Simulation summary

the aqueous cleavage of the B-F bond of [B(OH)F2-F]⁻ by water (helped by HF), 3 further explicit waters, etchant at 1 mol/L, dissociative path by PBE0-D3(BJ)/SMD//B3LYP-D4 (remark: this method missed its lab check; no saddle was found, so a constrained structure stands in for it) → ΔG‡(TS2) with respect to the separated reactants for B–O bond formation at 25 °C 81.5 kJ mol⁻¹
c-Si, C interstitial complexed with a substitutional C impurity, charge -1, spin 1/2, about C2v symmetry, nucleus: Si with 4 Si at 2.34 to 2.35 Å, 4.43 Å from the atom with the most spin, mean of 4 alike by HSE06 (remark: the isotropic part lacks core polarization) → isotropic part of the ²⁹Si hyperfine tensor -6.86 MHz, anisotropic ²⁹Si hyperfine constant b (A∥ = a + 2b) -1.34 MHz